Simulation summary

[r2SCAN+D3(BJ)-ATM] In2AlP3 (Pm, monoclinic), neutral P_i, 24-atom cell (remark: doubtful: the moment doesn't fit the electron count, so bands are partly filled on this k-mesh): net spin moment of the cell = 0.778 μB, largest spin moment on one atom = 0.198 μB